DFT results

r2SCAN+U gives Co7O2(AsO6)(AsO4) [Imma] a vibrational free energy at 50 K of 67 meV atom⁻¹, a vibrational free energy at 100 K of 66 meV atom⁻¹, a vibrational free energy at 200 K of 58 meV atom⁻¹, a vibrational free energy at 298 K of 43 meV atom⁻¹, a vibrational free energy at 600 K of -41 meV atom⁻¹ and a vibrational free energy at 1000 K of -207 meV atom⁻¹. r2SCAN predicts that HfFeRhAl [F4̄3m] has a vibrational free energy at 50 K of 39 meV atom⁻¹, a vibrational free energy at 100 K of 37 meV atom⁻¹, a vibrational free energy at 200 K of 23 meV atom⁻¹, a vibrational free energy at 298 K of 0.0 meV atom⁻¹, a vibrational free energy at 600 K of -115 meV atom⁻¹ and a vibrational free energy at 1000 K of -325 meV atom⁻¹. r2SCAN predicts that SnSi₂O₆ [C2/c] has a vibrational free energy at 50 K of 94 meV atom⁻¹, a vibrational free energy at 100 K of 93 meV atom⁻¹, a vibrational free energy at 200 K of 87 meV atom⁻¹, a vibrational free energy at 298 K of 75 meV atom⁻¹, a vibrational free energy at 600 K of 7 meV atom⁻¹ and a vibrational free energy at 1000 K of -134 meV atom⁻¹. r2SCAN predicts that tin(IV) selenite (Sn(SeO₃)₂) [P2₁/c] has a vibrational free energy at 50 K of 69 meV atom⁻¹, a vibrational free energy at 100 K of 66 meV atom⁻¹, a vibrational free energy at 200 K of 55 meV atom⁻¹, a vibrational free energy at 298 K of 36 meV atom⁻¹, a vibrational free energy at 600 K of -57 meV atom⁻¹ and a vibrational free energy at 1000 K of -234 meV atom⁻¹. r2SCAN+rVV10 gives Nb2PtSe2S4 [C2/m] a vibrational free energy at 50 K of 41 meV atom⁻¹, a vibrational free energy at 100 K of 38 meV atom⁻¹, a vibrational free energy at 200 K of 23 meV atom⁻¹, a vibrational free energy at 298 K of -2 meV atom⁻¹, a vibrational free energy at 600 K of -119 meV atom⁻¹ and a vibrational free energy at 1000 K of -332 meV atom⁻¹. r2SCAN predicts that Ni3Sn-type lanthanum trialuminide [P6₃/mmc] has a vibrational free energy at 50 K of 37 meV atom⁻¹, a vibrational free energy at 100 K of 35 meV atom⁻¹, a vibrational free energy at 200 K of 20 meV atom⁻¹, a vibrational free energy at 298 K of -5 meV atom⁻¹, a vibrational free energy at 600 K of -124 meV atom⁻¹ and a vibrational free energy at 1000 K of -341 meV atom⁻¹. r2SCAN predicts that Sc₆Ni₇Al₁₆ [Fm3̄m] has a vibrational free energy at 50 K of 44 meV atom⁻¹, a vibrational free energy at 100 K of 43 meV atom⁻¹, a vibrational free energy at 200 K of 31 meV atom⁻¹, a vibrational free energy at 298 K of 10 meV atom⁻¹, a vibrational free energy at 600 K of -96 meV atom⁻¹ and a vibrational free energy at 1000 K of -294 meV atom⁻¹. r2SCAN+U gives Cr₂TiO₄ [I4₁/amd] a vibrational free energy at 50 K of 67 meV atom⁻¹, a vibrational free energy at 100 K of 65 meV atom⁻¹, a vibrational free energy at 200 K of 55 meV atom⁻¹, a vibrational free energy at 298 K of 38 meV atom⁻¹, a vibrational free energy at 600 K of -50 meV atom⁻¹ and a vibrational free energy at 1000 K of -222 meV atom⁻¹. r2SCAN gives CsAlBP₂O₈(OH) [P2₁/c] a vibrational free energy at 50 K of 115 meV atom⁻¹, a vibrational free energy at 100 K of 114 meV atom⁻¹, a vibrational free energy at 200 K of 107 meV atom⁻¹, a vibrational free energy at 298 K of 94 meV atom⁻¹, a vibrational free energy at 600 K of 28 meV atom⁻¹ and a vibrational free energy at 1000 K of -108 meV atom⁻¹. r2SCAN gives Hf₃Ni₃As₄ [I4̄3d] a vibrational free energy at 50 K of 32 meV atom⁻¹, a vibrational free energy at 100 K of 28 meV atom⁻¹, a vibrational free energy at 200 K of 10 meV atom⁻¹, a vibrational free energy at 298 K of -19 meV atom⁻¹, a vibrational free energy at 600 K of -150 meV atom⁻¹ and a vibrational free energy at 1000 K of -384 meV atom⁻¹. r2SCAN predicts that CuCoAlSe₄ [P4₁22] has a vibrational free energy at 50 K of 33 meV atom⁻¹, a vibrational free energy at 100 K of 30 meV atom⁻¹, a vibrational free energy at 200 K of 12 meV atom⁻¹, a vibrational free energy at 298 K of -16 meV atom⁻¹, a vibrational free energy at 600 K of -144 meV atom⁻¹ and a vibrational free energy at 1000 K of -374 meV atom⁻¹. r2SCAN predicts that Fe2MnAl [I4mm] has a vibrational free energy at 50 K of 40 meV atom⁻¹, a vibrational free energy at 100 K of 38 meV atom⁻¹, a vibrational free energy at 200 K of 25 meV atom⁻¹, a vibrational free energy at 298 K of 1 meV atom⁻¹, a vibrational free energy at 600 K of -112 meV atom⁻¹ and a vibrational free energy at 1000 K of -320 meV atom⁻¹. r2SCAN+rVV10 predicts that KNdTe2 [R-3m] has a vibrational free energy at 50 K of 17 meV atom⁻¹, a vibrational free energy at 100 K of 10 meV atom⁻¹, a vibrational free energy at 200 K of -20 meV atom⁻¹, a vibrational free energy at 298 K of -62 meV atom⁻¹, a vibrational free energy at 600 K of -234 meV atom⁻¹ and a vibrational free energy at 1000 K of -523 meV atom⁻¹. r2SCAN gives half-Heusler MnNiSb [F-43m] a vibrational free energy at 50 K of 31 meV atom⁻¹, a vibrational free energy at 100 K of 28 meV atom⁻¹, a vibrational free energy at 200 K of 10 meV atom⁻¹, a vibrational free energy at 298 K of -18 meV atom⁻¹, a vibrational free energy at 600 K of -148 meV atom⁻¹ and a vibrational free energy at 1000 K of -380 meV atom⁻¹. r2SCAN+rVV10 predicts that Zn2Sn2SbAs3 [C2] has a vibrational free energy at 50 K of 27 meV atom⁻¹, a vibrational free energy at 100 K of 22 meV atom⁻¹, a vibrational free energy at 200 K of -1 meV atom⁻¹, a vibrational free energy at 298 K of -34 meV atom⁻¹, a vibrational free energy at 600 K of -180 meV atom⁻¹ and a vibrational free energy at 1000 K of -434 meV atom⁻¹. r2SCAN+rVV10 predicts that InSbS4 [P2/m] has a vibrational free energy at 50 K of 38 meV atom⁻¹, a vibrational free energy at 100 K of 34 meV atom⁻¹, a vibrational free energy at 200 K of 18 meV atom⁻¹, a vibrational free energy at 298 K of -8 meV atom⁻¹, a vibrational free energy at 600 K of -130 meV atom⁻¹ and a vibrational free energy at 1000 K of -351 meV atom⁻¹. r2SCAN gives ZrSnTe [P4/nmm] a vibrational free energy at 50 K of 24 meV atom⁻¹, a vibrational free energy at 100 K of 20 meV atom⁻¹, a vibrational free energy at 200 K of -3 meV atom⁻¹, a vibrational free energy at 298 K of -36 meV atom⁻¹, a vibrational free energy at 600 K of -184 meV atom⁻¹ and a vibrational free energy at 1000 K of -440 meV atom⁻¹. r2SCAN predicts that Ti₄Co₇Ge₆ [Im3̄m] has a vibrational free energy at 50 K of 39 meV atom⁻¹, a vibrational free energy at 100 K of 36 meV atom⁻¹, a vibrational free energy at 200 K of 23 meV atom⁻¹, a vibrational free energy at 298 K of -1 meV atom⁻¹, a vibrational free energy at 600 K of -117 meV atom⁻¹ and a vibrational free energy at 1000 K of -328 meV atom⁻¹. r2SCAN gives Rh₂(SeO₃)₃ [P6₃/m] a vibrational free energy at 50 K of 71 meV atom⁻¹, a vibrational free energy at 100 K of 69 meV atom⁻¹, a vibrational free energy at 200 K of 60 meV atom⁻¹, a vibrational free energy at 298 K of 43 meV atom⁻¹, a vibrational free energy at 600 K of -43 meV atom⁻¹ and a vibrational free energy at 1000 K of -211 meV atom⁻¹. r2SCAN gives Ba₂Zn₂ClF₇ [P2₁/m] a vibrational free energy at 50 K of 38 meV atom⁻¹, a vibrational free energy at 100 K of 35 meV atom⁻¹, a vibrational free energy at 200 K of 18 meV atom⁻¹, a vibrational free energy at 298 K of -9 meV atom⁻¹, a vibrational free energy at 600 K of -132 meV atom⁻¹ and a vibrational free energy at 1000 K of -354 meV atom⁻¹. r2SCAN+U predicts that Ba₂Ni(OH)₆ [P2₁/c] has a vibrational free energy at 50 K of 151 meV atom⁻¹, a vibrational free energy at 100 K of 150 meV atom⁻¹, a vibrational free energy at 200 K of 140 meV atom⁻¹, a vibrational free energy at 298 K of 124 meV atom⁻¹, a vibrational free energy at 600 K of 45 meV atom⁻¹ and a vibrational free energy at 1000 K of -108 meV atom⁻¹. r2SCAN gives AgBi₃S₅ [C2/m] a vibrational free energy at 50 K of 24 meV atom⁻¹, a vibrational free energy at 100 K of 18 meV atom⁻¹, a vibrational free energy at 200 K of -9 meV atom⁻¹, a vibrational free energy at 298 K of -46 meV atom⁻¹, a vibrational free energy at 600 K of -204 meV atom⁻¹ and a vibrational free energy at 1000 K of -472 meV atom⁻¹. r2SCAN predicts that γ-MoC [P-6m2] has a vibrational free energy at 50 K of 81 meV atom⁻¹, a vibrational free energy at 100 K of 81 meV atom⁻¹, a vibrational free energy at 200 K of 76 meV atom⁻¹, a vibrational free energy at 298 K of 66 meV atom⁻¹, a vibrational free energy at 600 K of 0.0 meV atom⁻¹ and a vibrational free energy at 1000 K of -141 meV atom⁻¹. r2SCAN predicts that Sr2ErRuO6 [P21/c] has a vibrational free energy at 50 K of 57 meV atom⁻¹, a vibrational free energy at 100 K of 54 meV atom⁻¹, a vibrational free energy at 200 K of 43 meV atom⁻¹, a vibrational free energy at 298 K of 23 meV atom⁻¹, a vibrational free energy at 600 K of -76 meV atom⁻¹ and a vibrational free energy at 1000 K of -265 meV atom⁻¹.